Computed values

Q: What does HISS give for K substituting for Ga (KGa) in GaN (spin magnetic moments of 1 and 2 μB in charge states +1 and 0, respectively) (remark: the spin is unsure; may be a broken-symmetry spin state; such values missed their lab check)?
A: The emission bandwidth at 0 K for electron capture by a center of charge +1 is 0.43 eV.

Q: What does hybrid DFT (HSE06) give for Tc on Hf's site in monoclinic HfO2 (space group P21/c) (net spin 2 μB at charge +1 and 3 μB at charge 0) (remark: the host also self-traps holes; such values missed their lab check)?
A: The full width at half maximum of the emission band at 0 K for hole capture at charge 0 is 0.47 eV.